free-standing (100) film of 6 cation layers cut from body-centred tetragonal (P42/mnm) GaN, indexed on a 5.5 × 5.5 × 3.2 Å cell, bare by r2SCAN+rVV10 (remark: not checked against measurements) → average bond distance in metal layer 1 counting inward from the surface (mean of top and bottom) 1.896 Å, average bond distance in metal layer 2 counting inward from the surface (mean of top and bottom) 1.941 Å, average bond distance in metal layer 3 counting inward from the surface (mean of top and bottom) 1.944 Å
freestanding HfO2 membrane with (112) faces and 10 cation layers, derived from the tetragonal P42/nmc polymorph, indexed on a 3.6 × 3.6 × 5.2 Å cell, bare by r2SCAN+rVV10 (remark: not checked against measurements; the film left that phase as it relaxed, and what it became depends on the search) → average bond distance in metal layer 1 counting inward from the surface (mean of top and bottom) 2.060 Å, average bond distance in metal layer 2 counting inward from the surface (mean of top and bottom) 2.124 Å, average bond distance in metal layer 3 counting inward from the surface (mean of top and bottom) 2.125 Å, average bond distance in metal layer 4 counting inward from the surface (mean of top and bottom) 2.130 Å, average bond distance in metal layer 5 counting inward from the surface (mean of top and bottom) 2.129 Å
(0001) slab in vacuum with 6 cation layers cleaved from bulk wurtzite AlN (space group P6_3mc), bare by r2SCAN+rVV10 (remark: not checked against measurements; it may have no barrier to the lower form; only metastable) → avg. bond length (cation layer no. 1 from the +P surface) 1.864 Å, avg. bond length (cation layer no. 2 from the +P surface) 1.877 Å, avg. bond length (cation layer no. 3 from the +P surface) 1.875 Å, avg. bond length (cation layer no. 4 from the +P surface) 1.875 Å, avg. bond length (cation layer no. 5 from the +P surface) 1.867 Å, avg. bond length (cation layer no. 6 from the +P surface) 1.841 Å
free-standing ZrO2 slab (parent phase: polar orthorhombic Pca21, orientation: (101), cation layers: 16), polar axis c, bare, faces named by its polarization as cut by r2SCAN+rVV10 (remark: not checked against measurements; the film left that phase as it relaxed, and what it became depends on the search) → avg. bond length (cation layer no. 1 from the +P surface) 2.081 Å, avg. bond length (cation layer no. 2 from the +P surface) 2.105 Å, avg. bond length (cation layer no. 3 from the +P surface) 2.144 Å, avg. bond length (cation layer no. 4 from the +P surface) 2.140 Å, avg. bond length (cation layer no. 5 from the +P surface) 2.154 Å, avg. bond length (cation layer no. 6 from the +P surface) 2.150 Å